{"compound": "AuInTe₂", "space_group": "I4̄2d", "method": "PBEsol", "incompressibility [GPa]": 50}